Simulation summary

Within mBEEF, tetragonal Ag3In (space group I4/mmm) (under uniaxial strain of +1.6% in the [001] direction) is found to have a density of electronic states g(E) within roughly 0.2 eV on either side of the Fermi level of 0.290 states/eV per atom, a Fermi-surface average of v_F of 12.76 10⁵ m/s, a strain energy of 0.622 meV atom⁻¹ and a tension-positive uniaxial stress of 0.510 GPa.
Within r2SCAN meta-GGA, monoclinic ordered Y2S0.5Te2.5 (space group C2/m) is found to have a density of electronic states g(E) within roughly 0.2 eV on either side of the Fermi level of 0.089 states/eV per atom.